First-principles data

A Ge substitutional on In (Ge_In) (next to 4 P) in orthorhombic In4NP3 (Amm2, orthorhombic) (1-in-16 replacement) was studied in HSE06 (remark: doubtful: it includes the strain energy of another functional's geometry), where its substitutional energy equals -0.20 eV.
Within PBEsol, a Hf substitutional on Nb (Hf_Nb) (next to 2 Cu and 12 Nb) in tetragonal Nb3Cu2 (I4/mmm, tetragonal) (1-in-15 replacement) is found to have a substitutional energy of 0.45 eV.
A Mo substitutional on Rh (Mo_Rh) in tetragonal La2IrRhP2O2 (P-4m2, tetragonal) (1-in-4 replacement) was studied in r²SCAN, where its substitutional energy equals -0.59 eV.
Within PBEsol, Co substituting for Mn in Li2MnBr5 (Cm) (1 in 4) is found to have a substitutional energy of 1.73 eV.
A Se substitutional on S (Se_S) (site 7 of 10) in monoclinic Ta3NbMoS10 (Cm, monoclinic) (1-in-30 replacement) was studied in optB88-vdW (remark: doubtful: it includes the strain energy of another functional's geometry), where its substitutional energy equals 0.74 eV.
Within r²SCAN, P substituting for Si in GeSiC3 (R-3m) (1 in 8) is found to have a substitutional energy of 1.52 eV.
Within r²SCAN+rVV10, a Ti substitutional on Hf (Ti_Hf) in monoclinic Hf2Ta3Nb3C8 (C2/m, monoclinic) (1-in-4 replacement) (remark: doubtful: it includes the strain energy of another functional's geometry) is found to have a substitutional energy of 0.11 eV.
Within r²SCAN, B substituting for C (site 1 of 2) in Hf8C3N4 (C2/m) (1 in 6) is found to have a substitutional energy of 0.94 eV.
Sb substituting for As in VPd5As (P4/mmm) (1 in 4) was studied in PBEsol, where its substitutional energy equals 0.41 eV.
Within HSE06, a Sb substitutional on Te (Sb_Te) (site 3 of 7) in triclinic Cd3Zn4Te7 (P1, triclinic) (1-in-14 replacement) is found to have a substitutional energy of 1.91 eV.
A Co substitutional on Bi (Co_Bi) (site 2 of 2) in rhombohedral BaBiO3 (R-3, rhombohedral) (1-in-6 replacement) was studied in r²SCAN (remark: doubtful), where its substitutional energy equals 0.78 eV.
A N substitutional on C (N_C) (next to 6 Nb) in trigonal TiNbCAs (P-3m1, trigonal) (1-in-8 replacement) was studied in optB88-vdW (remark: doubtful: it includes the strain energy of another functional's geometry), where its substitutional energy equals -0.88 eV.